First-principles data

Mg2PdNi in P4/mmm, Sn substituting for Mg, 1 in 16; WC; average DOS within approximately ±0.4 eV of the Fermi level 0.410 states/eV per atom
Au5Cu(10-10) in #189, film thickness 12.7 Å; HSE06; average DOS within approximately ±0.2 eV of the Fermi level 0.219 states/eV per atom
half-Heusler ZrRuSb(110), film thickness 15.5 Å; PBEsol; work function φ 4.00 eV
Mo2Re2S5Te3 in #6, neutral v_Re (4-fold site), 48-atom supercell, referenced to the pure elements; LDA (remark: doubtful: it includes the strain energy of another functional's geometry); formation energy E_f 1.60 eV